With RPBE//r2SCAN+rVV10, we obtain for the etch step (*Si)3SiI + HI(g) → (*Si)2SiI2 + *SiH (HI breaking the Si-Si back bond) on Si(111), with one H on each top Si atom (1.15 nm² cell) (remark: r2SCAN+rVV10 missed its lab check on barriers) an E$_{act}$ (adsorbed reactants → TS) of 2.33 eV, a ΔE‡ measured from the separated reactants of 2.39 eV, a backward activation energy E$_{a}$,b of 1.06 eV and an overall energy barrier (largest rise from any state to a later one) of 2.39 eV.

With PBEsol, we obtain for the band of the bend of OH bonded to In and Zn (the higher in wavenumber of 2 such; one mode per cell) at the reacting site before the step O-H* + AlMe3 → O-AlMe2* + CH4 on amorphous InGaZnO4 with 6.9 OH per nm² (1.2 nm² cell) (remark: not checked against measurements; one small patch, and a learned potential made the glass) an IR band intensity per simulation cell (electric field along the surface normal) of 0.4 km/mol.

With ωB97X-D3(BJ), we obtain for the oxidative addition (OA) saddle point of the gas-phase reaction CoH(PF$_{3}$)$_{3}$ + CH$_{4}$ → CoH$_{2}$(CH$_{3}$)(PF$_{3}$)$_{3}$ (S = 0 pathway) a magnitude of the imaginary wavenumber of 716 1/cm and a q$_{Hirshfeld}$ (first reactant fragment) of 0.02 e.

With HSE06, we obtain for W on Hf's site in HfO2 [Pca21] (charge +1, spin 1/2, about C1 symmetry, nucleus: Hf with 7 O at 2.03 to 2.26 Å, 3.47 Å from the atom with the most spin) (remark: hardly checked against measurements for such a metal; the electron may be partly the host's own; the isotropic part lacks core polarization) a ¹⁷⁷Hf HFC principal value A$_{ii}$ (lowest in magnitude) of 11.8 MHz, an intermediate-magnitude principal value of the ¹⁷⁷Hf hyperfine tensor of 12.4 MHz and a ¹⁷⁷Hf principal hyperfine coupling constant (largest in magnitude) of 13.1 MHz.

Calculations on Pd$_\text{Al}$ in wurtzite AlN [P6$_{3}$mc] (N↑ − N↓ equivalent to 3 μB at q = 0 and 2 μB at q = -1) with HISS yield a total mass-weighted distortion ΔQ (0/-1) of 0.88 amu^½ Å and a largest shift in atomic position between the relaxed 0 and -1 charge states of 0.13 Å.

With PBEsol on HSE06 geometries, we obtain for a nearest-neighbor La$_\text{Hf}$–v$_\text{O}$ pair in ordered Hf$_{0.5}$Zr$_{0.5}$O$_{2}$ [Pc] (polar orthorhombic phase, Hf and Zr in alternate (001) planes, charge -2, spin 1/2, on the O site with 2 Hf and 1 Zr at a mean 2.11 Å, about C1 symmetry, nucleus: Zr with 6 O at 2.05 to 2.38 Å, 5.06 Å from the atom with the most spin) a site spin magnetisation (Voronoi-cell integration) of 0.034 electrons.

Calculations on the etch step *Al + *OH + HF(g) → *Al-F + H2O(g) (HF turning OH into H2O) on amorphous Al$_{2}$O$_{3}$ surface bearing 7.2 OH per square nanometre (lateral cell area of 1.11 nm²) with transition-state theory on rev-vdW-DF2//r2SCAN+rVV10 (remark: not checked against measurements; a barrierless path may exist; one patch of a glass that a learned potential made; other bonds change too; the products lie above the transition state; the surface is metastable, as it has a lower form) yield a log10 of the rate per vacant site in s⁻¹ for barrier crossing from the gas phase, 1 Torr and 600 °C of 4.1, a lg(k/s⁻¹) at 25 °C, reactant already adsorbed of 6.4, a lg(k/s⁻¹) at 250 °C, reactant already adsorbed of 8.5 and a lg(k/s⁻¹) at 600 °C, reactant already adsorbed of 9.7.

With r²SCAN, we obtain for a Si dangling bond (backed by three N) with Al in place of the Si near the interface of Si3N4 on the polar faces of Al0.25Ga0.75N (1.0 Å into the amorphous Si3N4 from interface 2, the N face, (000-1), of Al0.25Ga0.75N against Si3N4) (remark: one site in one model; shallow levels aren't counted) a charge state with the lowest formation energy at every Fermi level in the Al$_{0.25}$Ga$_{0.75}$N gap of 0.00 e.

Calculations on the elementary step *CH$_{3}$I → *CH$_{3}$ + *I on tetragonal-phase MoSi$_{2}$(110) with mixed Mo/Si termination with r2SCAN+rVV10//rev-vdW-DF2 (remark: not checked against measurements) yield a reaction energy relative to isolated adsorbed species, without coadsorbate interactions of -1.03 eV.

With RPBE on rescaled rev-vdW-DF2 geometries, we obtain for atomic Cl on the Si/Ti-terminated C54-TiSi2(131) surface (with a < b < c, Cl at 1.4 atoms/nm², most stable configuration) (remark: the same calculation in rev-vdW-DF2 missed its lab check on pure metals) a binding energy of Cl with respect to gaseous HCl less half a H$_{2}$ molecule, negative if exothermic of -1.66 eV.

Calculations on a substitutional vanadium impurity in diamond-cubic Ge [Fd$\bar{3}$m] (at the measured lattice, charge -1, spin 1, about Td symmetry, nucleus: Ge with 3 Ge at 2.44 Å and 1 V at 2.47 Å, 2.47 Å from the atom with the most spin, mean of 4 alike) with r2SCAN on HSE06 geometries yield a site spin magnetisation (Voronoi-cell integration) of -0.032 electrons.

Calculations on a free-standing 1.1 nm thick (0001) film of NbSi2 [P6222] (5 atomic layers, 300 K, current along [10-10]) with r²SCAN (remark: not checked against measurements) yield a ballistic conductance per unit width G/W of 7.67 G₀/nm, an area-normalized ballistic conductance of 0.541 ×10¹⁵ S/m², a ballistic conductance per unit area relative to bulk of 1.57 and a bulk-normalized conductivity (CRTA, same τ as bulk) of 1.03.

Calculations on gaseous Zn(NEt2) (name: (diethylamido)zinc) with binary-encounter-Bethe (BEB) theory on G0W0 levels//ωB97X-D3(BJ) (remark: not checked against measurements) yield an electron-impact TICS at 50 eV of 16.5 Å², an electron-impact TICS at 70 eV of 17.5 Å², an electron-impact TICS at 100 eV of 17.2 Å², an electron-impact TICS at 200 eV of 14.1 Å², an electron-impact TICS at 500 eV of 8.68 Å² and an electron-impact TICS at 1000 eV of 5.41 Å².

Calculations on the reaction 1/2 [RhCl(CO)2]2(g) + 1/3 NH3(g) → Rh(s) + 2 CO(g) + 1/6 N2(g) + HCl(g) with RPBE//rev-vdW-DF2 (remark: this method missed its lab check, putting depositions too far uphill) yield an electronic energy change of the reaction, ΔE of 1.97 eV, a ΔG$_{rxn}$ (200 °C, each gas at 1 bar) of 0.22 eV, a ΔG$_{rxn}$ (300 °C, each gas at 1 bar) of -0.10 eV and a ΔG$_{rxn}$ (400 °C, each gas at 1 bar) of -0.41 eV.

With LC-ωPBE-D3(BJ)/SMD//B3LYP-D4, we obtain for the reaction of F⁻ and NH$_{4}$⁺ with GeH$_{2}$(OH)-GeH$_{3}$ in water breaking the Ge-Ge bond (cluster model of Ge) (with 3 extra water molecules treated explicitly, 1 mol L⁻¹ preassembled etchant, via an associative pathway) (remark: this method missed its lab check) a Gibbs free energy of the reactant complex relative to the separated reactants at 25 °C of 24.4 kJ/mol, a Gibbs free energy at 25 °C of adduct intermediate Int1 referenced to the infinitely separated reactants of 35.3 kJ/mol, a ΔG‡ of TS2 (Ge–Ge scission, 25 °C) measured from the separated reactants of 136.7 kJ/mol, a Gibbs free energy of the second intermediate (bond cleaved, new group on the central atom) relative to the separated reactants at 25 °C of 131.2 kJ/mol, a free energy of the H-transfer transition state TS3 relative to the isolated reactants at 25 °C of 135.1 kJ/mol and a G$_{rel}$ of the product complex (25 °C, reference: infinitely separated reactants) of 37.5 kJ/mol.

With PBEsol on HSE06 geometries, we obtain for Ca on Zr's site next to Si on Zr's site in monoclinic ZrO2 [P21/c] (charge -1, spin 1/2, about C1 symmetry, nucleus: Zr with 7 O at 2.03 to 2.24 Å, 2.22 Å from the atom with the most spin) (remark: this charge is never the stable one; the isotropic part lacks core polarization) an axial hyperfine parameter b of ⁹¹Zr (defined by A∥ = a + 2b) of 0.30 MHz.